Computed values

- orthorhombic Co2TeO3F2 in Pnma: r2SCAN+U formation energy -1.69 eV per atom
- orthorhombic CaLiAsO4 in Cmcm: r²SCAN formation energy -2.31 eV per atom
- orthorhombic Ca3SrO4 in Cmmm: r²SCAN formation energy -3.14 eV per atom
- orthorhombic BiAuK2 in Cmcm: r²SCAN formation energy -0.53 eV per atom
- wurtz-kesterite SnZnLi2S4: r²SCAN formation energy -1.05 eV per atom
- monoclinic V3TiO9 in C2/m: r2SCAN+U formation energy -2.55 eV per atom
- trigonal Nb2TiC3 in P-3m1: r²SCAN formation energy -0.77 eV per atom
- tetragonal Ga2TeS2 in I41md: r2SCAN+rVV10 formation energy -0.69 eV per atom
- tetragonal Cd2HgMgSe4 in I-42m: r2SCAN+rVV10 formation energy -0.78 eV per atom
- Al5TaN6 in C2/m: r²SCAN formation energy -1.13 eV per atom
- tetragonal TlPd5As in P4/mmm: GGA-PBEsol formation energy -0.37 eV per atom
- orthorhombic Ti2GdNaO6 in Pmn21: r2SCAN+U formation energy -3.30 eV per atom
- tetragonal RuY2 in I4/mcm: r²SCAN formation energy -0.30 eV per atom
- tetragonal TaZrAlO6 in P42nm: r²SCAN formation energy -3.34 eV per atom
- tetragonal Fe5Si2B in I4/mcm: r²SCAN formation energy -0.22 eV per atom
- AgAl5S8 in F-43m: r²SCAN formation energy -1.12 eV per atom
- Bi2Cu5B4O14 in P-1: r2SCAN+U formation energy -1.69 eV per atom
- orthorhombic Ti2Ca2SrO7 in Cmc21: r²SCAN formation energy -3.40 eV per atom
- monoclinic In2S3 in Cc: HSE06 formation energy -0.66 eV per atom [observed: In2S3 (I41/amd): formation enthalpy -82.8 kcal/mol (Knudsen mass spectrometry)]
- sarcopside-type Ni3P2O8: r2SCAN+U+rVV10 formation energy -1.98 eV per atom
- cubic Ir3Y in Pm-3m: r²SCAN formation energy -0.43 eV per atom
- orthorhombic CoY2Se in Cmcm: r²SCAN formation energy -1.07 eV per atom
- cubic La3SiI3 in I4132: r2SCAN+rVV10 formation energy -1.46 eV per atom
- monoclinic RbBS3 in P21/c: r²SCAN formation energy -0.84 eV per atom